{"formula": "RuSi (ruthenium monosilicide)", "sg": "Pm3̄m, No. 221", "case": "Taᵢ migration", "xc": "optB86b-vdW on r²SCAN geometries", "remark": "not checked against measurements", "energy of the true interstitial relative to the lowest-energy configuration, in which it occupies a host site [eV]": 1.96}